Computed values

monoclinic ZrO2(-111) hydroxylated to 4.5 bridged OH groups/nm², surface Zr atom (bonded to 6 O, and to O of the adsorbate; 1.6 Å below the adsorbate-free surface's top heavy atom) beside the adsorbed product of the step O-Hf(C5H5)(NMe2)2* + H2O → O-Hf(C5H5)(NMe2)(OH)* + HNMe2 (earlier: HfCp(NMe2)3 binds at O-H and loses NMe2 as HNMe2), at a coverage of 0.75/nm² | PBEsol ΔSCF on r2SCAN+rVV10 geometries (remark: its lab check passed, but had no case like this; the product may have lower forms; less sure for a transition metal in a compound) | core-level Zr 3d5/2 binding-energy shift (relative to the substrate's own line): 0.02 eV